First-principles data

The (110) face of Ag2In3 [C2/m] (9.0 Å film) was studied in HSEsol, where its theoretical electronic band gap equals 0.00 eV.

Within HSE06 hybrid DFT, the (100) face of GdOs2Si2 [I4/mmm] (4.1 Å film) is found to have an electron work function of 4.50 eV.

The (10-10) face of ScTiNi [P-62m] (3.6 Å film) was studied in HSE06 hybrid DFT (remark: doubtful), where its electron work function equals 2.88 eV.

Mg substituting for Si (Mg_Si) in β-strontium orthosilicate [P21/c] (1 in 4) was studied in HSEsol, where its theoretical widest gap in the density of states around EF equals 3.226 eV, its theoretical energy gap between occupied and unoccupied states equals 2.083 eV, its total spin magnetic moment of the cell equals 2 Bohr magnetons and its maximum spin magnetic moment on a single atom equals 0.603 Bohr magnetons.

Within GGA-PBEsol, the (100) face of gallium(II) iodide [C2] (20.6 Å film) is found to have a theoretical electronic band gap of 2.25 eV.

Within LAK, Mg15Sb [P-6m2] is found to have an electronic density of states near the Fermi level (within about 0.4 eV) of 0.362 states/eV per atom.

PtCoGe [P3m1] was studied in r2SCAN meta-GGA (remark: doubtful: it relaxed to a cell whose proportions differ from the given one's by over 8%), where its bulk modulus B equals 151 GPa.

Within GGA-PBEsol, MgGa12 [Im-3] is found to have a frequency of the lowest Γ-point optical mode (negative values denote imaginary frequencies) of 30.60 cm^-1.